We ran r2SCAN on an In atom (bonded to 6 O; 3.89 Å from the defect) at an O vacancy (charge +2; the missing O was bonded to 1 In, 1 Ga and 2 Zn; nearest metals Zn at 2.0 Å, Zn at 2.3 Å, In at 2.6 Å, Ga at 2.9 Å and Ga at 3.2 Å) in amorphous indium gallium zinc oxide with an atomic ratio of In:Ga:Zn = 5:1:3 (remark: not checked against measurements; a learned potential made the glass; includes a lasting rearrangement of the glass; without the cell's charged background, about 0.2 eV higher per unit of positive charge; with the core hole its sign may differ) and found that its initial-state In 1s binding-energy shift (relative to its element's mean in the defect-free film) is -0.09 eV and its initial-state In 1s binding-energy shift (relative to the same atom without the defect) is -0.23 eV.
When an In atom (bonded to 5 O; 3.94 Å from the defect) at interstitial H (charge -1; as a hydroxyl; nearest metals Zn at 2.4 Å, Ga at 2.9 Å, In at 2.9 Å, In at 2.9 Å and In at 3.0 Å) in amorphous indium gallium zinc oxide with an atomic ratio of In:Ga:Zn = 2:1:1 is calculated with r2SCAN (remark: not checked against measurements; a learned potential made the glass; it may ionize in a larger cell; metals trap two of the electrons, and in HSE06 such forms are almost never as stable as charge +1; without the cell's charged background, about 0.2 eV higher per unit of positive charge; with the core hole its sign may differ), the initial-state In 1s binding-energy shift (relative to its element's mean in the defect-free film) is 0.32 eV and the initial-state In 1s binding-energy shift (relative to the same atom without the defect) is 0.06 eV.
When an In atom (bonded to 5 O and 1 H; to 6 O without the defect; 2.03 Å from the defect) at an O vacancy holding one H (charge +1; as H on metal; the missing O was bonded to 1 In and 2 Ga; nearest metals Ga at 1.5 Å, Ga at 2.0 Å, In at 2.5 Å, In at 3.2 Å and Ga at 3.6 Å) in amorphous InGaZnO4 (cooled at 3 K/ps) is calculated with r2SCAN (remark: not checked against measurements; a learned potential made the glass; includes a lasting rearrangement of the glass; without the cell's charged background, about 0.2 eV higher per unit of positive charge; with the core hole its sign may differ), the initial-state In 1s binding-energy shift (relative to its element's mean in the defect-free film) is 0.31 eV and the initial-state In 1s binding-energy shift (relative to the same atom without the defect) is 0.66 eV.
When an In atom (bonded to 5 O; 3.51 Å from the defect) (the lower in shift of 2 such) at interstitial H (charge +1; as a hydroxyl; nearest metals In at 2.5 Å, In at 2.7 Å, Zn at 2.7 Å, In at 2.9 Å and In at 3.1 Å) in amorphous indium gallium zinc oxide with an atomic ratio of In:Ga:Zn = 10:1:1 is calculated with r2SCAN (remark: not checked against measurements; a learned potential made the glass; without the cell's charged background, about 0.2 eV higher per unit of positive charge; with the core hole its sign may differ), the initial-state In 1s binding-energy shift (relative to its element's mean in the defect-free film) is -0.07 eV and the initial-state In 1s binding-energy shift (relative to the same atom without the defect) is 0.11 eV.
We ran r2SCAN on an In atom (bonded to 5 O; to 6 O without the defect; 2.47 Å from the defect) at an O vacancy (charge +2; the missing O was bonded to 4 In; nearest metals In at 2.3 Å, In at 2.5 Å, In at 2.5 Å, In at 2.6 Å and In at 3.1 Å) in In₂O₃ (amorphous) (remark: not checked against measurements; a learned potential made the glass; without the cell's charged background, about 0.2 eV higher per unit of positive charge; with the core hole its sign may differ) and found that its initial-state In 1s binding-energy shift (relative to its element's mean in the defect-free film) is 0.45 eV and its initial-state In 1s binding-energy shift (relative to the same atom without the defect) is 0.41 eV.
When an In atom (bonded to 6 O; 3.22 Å from the defect) at interstitial H (charge -1; as a hydroxyl; nearest metals In at 2.5 Å, In at 2.5 Å, In at 2.8 Å, In at 3.0 Å and In at 3.1 Å) in amorphous In-Ga mixed oxide with a molar In-to-Ga ratio of 3:1 is calculated with r2SCAN (remark: not checked against measurements; a learned potential made the glass; it may ionize in a larger cell; metals trap two of the electrons, and in HSE06 such forms are almost never as stable as charge +1; includes a lasting rearrangement of the glass; without the cell's charged background, about 0.2 eV higher per unit of positive charge; with the core hole its sign may differ), the initial-state In 1s binding-energy shift (relative to its element's mean in the defect-free film) is 0.12 eV and the initial-state In 1s binding-energy shift (relative to the same atom without the defect) is -0.08 eV.
We ran r2SCAN on an In atom (bonded to 5 O; to 6 O without the defect; 3.82 Å from the defect) at an O vacancy (charge +2; the missing O was bonded to 2 In, 1 Ga and 1 Zn; nearest metals Zn at 2.0 Å, In at 2.3 Å, In at 2.4 Å, Ga at 2.5 Å and Ga at 2.7 Å) in amorphous indium gallium zinc oxide with an atomic ratio of In:Ga:Zn = 4:2:3 (remark: not checked against measurements; a learned potential made the glass; without the cell's charged background, about 0.2 eV higher per unit of positive charge; with the core hole its sign may differ) and found that its initial-state In 1s binding-energy shift (relative to its element's mean in the defect-free film) is -0.04 eV and its initial-state In 1s binding-energy shift (relative to the same atom without the defect) is 0.42 eV.
When an In atom (bonded to 5 O; 3.55 Å from the defect) at interstitial H (charge -1; as a hydroxyl; nearest metals Zn at 2.3 Å, In at 2.5 Å, In at 2.6 Å, In at 2.6 Å and In at 2.8 Å) in amorphous indium gallium zinc oxide with an atomic ratio of In:Ga:Zn = 4:1:1 is calculated with r2SCAN (remark: not checked against measurements; a learned potential made the glass; it may ionize in a larger cell; metals trap two of the electrons, and in HSE06 such forms are almost never as stable as charge +1; without the cell's charged background, about 0.2 eV higher per unit of positive charge; with the core hole its sign may differ), the initial-state In 1s binding-energy shift (relative to its element's mean in the defect-free film) is -0.08 eV and the initial-state In 1s binding-energy shift (relative to the same atom without the defect) is -0.05 eV.
We ran r2SCAN on an In atom (neighbours O at 2.09, 2.12, 2.19, 2.21, 2.26 and 2.31 Å; nearest metal In at 3.16 Å; 2.73 Å from the defect) at interstitial H (charge +1; as a hydroxyl; nearest metals In at 2.5 Å, Ga at 2.6 Å, In at 2.7 Å, In at 2.7 Å and In at 2.8 Å) in amorphous indium gallium zinc oxide with an atomic ratio of In:Ga:Zn = 3:1:1 (remark: not checked against measurements; a learned potential made the glass; without the cell's charged background, about 0.2 eV higher per unit of positive charge; with the core hole its sign may differ) and found that its initial-state In 1s binding-energy shift (relative to its element's mean in the defect-free film) is 0.08 eV and its initial-state In 1s binding-energy shift (relative to the same atom without the defect) is 0.34 eV.
When an In atom (bonded to 5 O; 3.90 Å from the defect) at interstitial H (charge -1; as a hydroxyl; nearest metals Zn at 2.4 Å, Zn at 2.5 Å, Ga at 2.5 Å, Zn at 2.8 Å and In at 3.1 Å) in amorphous In-Ga-Zn oxide (In:Ga:Zn = 1:3:2) is calculated with r2SCAN (remark: not checked against measurements; a learned potential made the glass; metals trap two of the electrons, and in HSE06 such forms are almost never as stable as charge +1; includes a lasting rearrangement of the glass; without the cell's charged background, about 0.2 eV higher per unit of positive charge; with the core hole its sign may differ), the initial-state In 1s binding-energy shift (relative to its element's mean in the defect-free film) is -0.07 eV and the initial-state In 1s binding-energy shift (relative to the same atom without the defect) is 0.04 eV.
When an In atom (bonded to 6 O; 3.94 Å from the defect) at interstitial H (charge -1; as H on metal; nearest metals Zn at 1.6 Å, Zn at 1.9 Å, Zn at 2.8 Å, Zn at 3.0 Å and In at 3.1 Å) in amorphous indium gallium zinc oxide with an atomic ratio of In:Ga:Zn = 2:1:3 is calculated with r2SCAN (remark: not checked against measurements; a learned potential made the glass; the structure isn't a minimum in HSE06; usually not the lowest form at this charge; without the cell's charged background, about 0.2 eV higher per unit of positive charge; with the core hole its sign may differ), the initial-state In 1s binding-energy shift (relative to its element's mean in the defect-free film) is 0.26 eV and the initial-state In 1s binding-energy shift (relative to the same atom without the defect) is -0.01 eV.
When an In atom (bonded to 6 O; 3.47 Å from the defect) at an O vacancy (charge +2; the missing O was bonded to 1 In and 3 Zn; nearest metals Zn at 1.8 Å, Zn at 2.4 Å, Zn at 2.5 Å, Zn at 2.9 Å and In at 3.2 Å) in amorphous In-Ga-Zn oxide (In:Ga:Zn = 5:1:6) is calculated with r2SCAN (remark: not checked against measurements; a learned potential made the glass; without the cell's charged background, about 0.2 eV higher per unit of positive charge; with the core hole its sign may differ), the initial-state In 1s binding-energy shift (relative to its element's mean in the defect-free film) is -0.76 eV and the initial-state In 1s binding-energy shift (relative to the same atom without the defect) is -0.41 eV.
We ran r2SCAN on an In atom (bonded to 5 O; 3.39 Å from the defect) at an O vacancy (charge 0; the missing O was bonded to 1 In, 1 Ga and 2 Zn; nearest metals Ga at 1.8 Å, Zn at 1.9 Å, Zn at 2.4 Å, In at 2.5 Å and In at 3.4 Å) in amorphous indium gallium zinc oxide with an atomic ratio of In:Ga:Zn = 3:1:2 (remark: not checked against measurements; a learned potential made the glass; with the core hole its sign may differ) and found that its initial-state In 1s binding-energy shift (relative to its element's mean in the defect-free film) is 0.01 eV and its initial-state In 1s binding-energy shift (relative to the same atom without the defect) is -0.01 eV.
When an In atom (bonded to 5 O; 3.07 Å from the defect) at interstitial H (charge +1; as a hydroxyl; nearest metals In at 2.4 Å, In at 2.6 Å, Ga at 2.7 Å, In at 3.1 Å and In at 3.3 Å) in amorphous indium gallium zinc oxide with an atomic ratio of In:Ga:Zn = 2:2:1 is calculated with r2SCAN (remark: not checked against measurements; a learned potential made the glass; includes a lasting rearrangement of the glass; without the cell's charged background, about 0.2 eV higher per unit of positive charge; with the core hole its sign may differ), the initial-state In 1s binding-energy shift (relative to its element's mean in the defect-free film) is -0.03 eV and the initial-state In 1s binding-energy shift (relative to the same atom without the defect) is -0.06 eV.